Sn3SiO8 [P3m1] by DFT-r2SCAN (remark: doubtful: it includes the strain energy of another functional's geometry) => ΔEf -1.7 eV per atom
YPd2Sb2 [P4/nmm] by PET-MAD-S 1.6 (machine-learned potential) => ΔEf -0.8 eV per atom
monoclinic bismuth antimonide [P2_1/m, no. 11] by r²SCAN+rVV10 (remark: doubtful: it includes the strain energy of another functional's geometry) => ΔEf 0.0 eV per atom
hexagonal MoCo9 [P-6m2, no. 187] by DFT-PBEsol => ΔEf 0.1 eV per atom